Computed values

At the SevenNet-0 (machine-learned potential) level, CaRh₂O₆ (space group P3̄1m) shows a lowest optical phonon at the zone centre (negative if imaginary) of 101.4 cm⁻¹.
At the SevenNet-0 (machine-learned potential) level, Pb₂B₂SiO₇ (space group P4̄2₁m) shows a lowest optical phonon at the zone centre (negative if imaginary) of 43.38 cm⁻¹.
According to GGA-PBEsol, cadmium aluminate (space group P4̄2m) has a lowest optical phonon at the zone centre (negative if imaginary) of 112.5 cm⁻¹, a mean electronic relative permittivity of 3.307, a long-wavelength refractive index (mean over directions) of 1.819 and a birefringence (extraordinary less ordinary index) of 0.042.
At the r²SCAN level, Zn₃NbAu₄ (space group P4/mmm) shows a lowest optical phonon at the zone centre (negative if imaginary) of 40.99 cm⁻¹.
According to GFN1-xTB (tight binding), ordered Ge₀.₇₅Si₀.₂₅ (space group P2₁/m) (+1% biaxial strain parallel to (001)) has a lowest optical phonon at the zone centre (negative if imaginary) of 48.57 cm⁻¹.
At the PET-OMat-S (machine-learned potential) level, TaNb₂MoC₄ (space group Cm) shows a lowest optical phonon at the zone centre (negative if imaginary) of 58.25 cm⁻¹.
At the r²SCAN level, CaLaCo₄Ge₄ (space group P4/mmm) shows a lowest optical phonon at the zone centre (negative if imaginary) of 89.76 cm⁻¹.
According to MACE-MPA-0 (machine-learned potential), Ti₅In₄Ge (space group P4/mmm) has a lowest optical phonon at the zone centre (negative if imaginary) of 48.05 cm⁻¹.
At the EAM (force field) level, Pt₅Ag₃ (space group R3̄m) shows a lowest optical phonon at the zone centre (negative if imaginary) of 67.84 cm⁻¹.
At the GGA-PBEsol level, Cs₂ZrClBr₅ (space group I4mm) shows a lowest optical phonon at the zone centre (negative if imaginary) of 25.89 cm⁻¹.
At the MACE-MPA-0 (machine-learned potential) level, BaLaAgS₃ (space group Cmcm) shows a lowest optical phonon at the zone centre (negative if imaginary) of 42.59 cm⁻¹.
At the GGA-PBEsol level, CdHg4S5 (space group I-4) shows a lowest optical phonon at the zone centre (negative if imaginary) of 27.70 cm⁻¹.